Calculated properties

F diffusion along the coincidence interface of Rh(111) with Al-terminated α-Al2O3(0001), matched at 3:1 surface cells, rotated by 30°, Al2O3 strained by -2.2% and -2.2% | RPBE (remark: the same calculation in r2SCAN missed its lab check; an idealized interface; some host atoms leave their sites in the lowest form; the cell's two interfaces act on each other across the thin layer) | activation energy difference relative to bulk diffusion, along the easiest direction -0.29 eV | lowest grain-boundary diffusion activation energy relative to bulk, including the segregation energy -2.97 eV
diffusion of Cl along the fcc Cu Σ5 (210)[001] symmetric tilt GB | r2SCAN (remark: this method missed its lab check; may depend on the cell's width) | activation energy difference relative to bulk diffusion, along the easiest direction -0.44 eV | lowest grain-boundary diffusion activation energy relative to bulk, including the segregation energy -1.81 eV